compound & system & functional & remark & result \\
\hline
rock salt GaN with Yb on 8.33% of the cation sites & stress-free, one quasi-random Ga44Yb4N48 cell & r²SCAN+rVV10 & - & mean Bader net atomic charge on gallium 1.73 e; mean Bader net atomic charge on ytterbium 1.98 e; mean Bader net atomic charge on nitrogen -1.75 e \\
gallium-doped tetragonal Hf$_{0.5}$Zr$_{0.5}$O$_2$ (space group P42/nmc) with Ga on 6.25% of its cation sites and compensating vacancies on 1.56% of its O sites & polar-phase (111) in-plane lattice, ε$_∥$ = -3%, this phase in its lowest-energy epitaxial orientation, single quasirandom Hf$_{15}$Zr$_{15}$Ga$_2$O$_{63}$ supercell & r²SCAN+rVV10 & the tetragonal cell is distorted, and is tetragonal only on average & mean Bader net atomic charge on gallium 2.00 e; mean Bader net atomic charge on hafnium 2.72 e; mean Bader net atomic charge on zirconium 2.68 e; mean Bader net atomic charge on oxygen -1.35 e \\
rocksalt (RS) GaN supercell with substitutional doping of 2.08 Be per 100 cations and 2.08 O per 100 anions & zero external stress, random alloy modelled by one Ga$_{47}$BeN$_{47}$O SQS & r²SCAN+rVV10 & - & mean Bader net atomic charge on gallium 1.77 e; mean Bader net atomic charge on beryllium 1.74 e; mean Bader net atomic charge on nitrogen -1.77 e; mean Bader net atomic charge on oxygen -1.39 e \\
(Mg, Zr)-codoped w-GaN with Mg on 25% and Zr on 25% of cation sites & zero external stress, random alloy modelled by one Ga$_{24}$Mg$_{12}$Zr$_{12}$N$_{48}$ SQS & r²SCAN+rVV10 & - & mean Bader net atomic charge on gallium 1.63 e; mean Bader net atomic charge on magnesium 1.70 e; mean Bader net atomic charge on zirconium 2.29 e; mean Bader net atomic charge on nitrogen -1.81 e \\
zb-GaN:Sc with Sc on 66.7% of cation sites & zero external stress, random alloy modelled by one Sc$_{32}$Ga$_{16}$N$_{48}$ SQS & r²SCAN+rVV10 & - & mean Bader net atomic charge on gallium 1.59 e; mean Bader net atomic charge on scandium 1.87 e; mean Bader net atomic charge on nitrogen -1.77 e \\
wurtzite GaN with Ca on 8.33% of the cation sites and Ge on 8.33% of the cation sites & stress-free, one quasi-random Ga40Ca4Ge4N48 cell & r²SCAN+rVV10 & - & mean Bader net atomic charge on gallium 1.66 e; mean Bader net atomic charge on calcium 1.45 e; mean Bader net atomic charge on germanium 2.05 e; mean Bader net atomic charge on nitrogen -1.67 e \\
zinc blende GaN with Mg on 16.7% of the cation sites and Zr on 16.7% of the cation sites & stress-free, one quasi-random Ga32Mg8Zr8N48 cell & r²SCAN+rVV10 & - & mean Bader net atomic charge on gallium 1.62 e; mean Bader net atomic charge on zirconium 2.27 e; mean Bader net atomic charge on magnesium 1.69 e; mean Bader net atomic charge on nitrogen -1.74 e \\
rock-salt phase of GaN containing 6.25 at.% Mg (cation basis) with a compensating N-site vacancy fraction of 2.08% & zero external stress, random alloy modelled by one Ga$_{45}$Mg$_3$N$_{47}$ SQS & r²SCAN+rVV10 & - & mean Bader net atomic charge on gallium 1.74 e; mean Bader net atomic charge on magnesium 1.72 e; mean Bader net atomic charge on nitrogen -1.78 e \\
wurtzite GaN containing 33.3 at.% yttrium relative to total cations & (0001) film, -3% biaxial strain, one Ga$_{32}$Y$_{16}$N$_{48}$ SQS & r²SCAN+rVV10 & - & mean Bader net atomic charge on gallium 1.62 e; mean Bader net atomic charge on yttrium 1.96 e; mean Bader net atomic charge on nitrogen -1.73 e \\
wurtzite GaN containing 33.3 at.% indium relative to total cations & (0001) film, -2% biaxial strain, one Ga$_{32}$In$_{16}$N$_{48}$ SQS & r²SCAN+rVV10 & - & mean Bader net atomic charge on gallium 1.66 e; mean Bader net atomic charge on indium 1.56 e; mean Bader net atomic charge on nitrogen -1.63 e \\
wurtzite AlN containing 83.3 at.% gallium relative to total cations & zero external stress, random alloy modelled by one Ga$_{40}$Al$_8$N$_{48}$ SQS & r²SCAN+rVV10 & - & mean Bader net atomic charge on gallium 1.67 e; mean Bader net atomic charge on aluminum 2.50 e; mean Bader net atomic charge on nitrogen -1.81 e \\
layered hexagonal phase of GaN with an indium cation fraction of 25%, constrained to stay flat & zero external stress, random alloy modelled by one Ga$_{36}$In$_{12}$N$_{48}$ SQS & r²SCAN+rVV10 & - & mean Bader net atomic charge on gallium 1.69 e; mean Bader net atomic charge on indium 1.64 e; mean Bader net atomic charge on nitrogen -1.67 e \\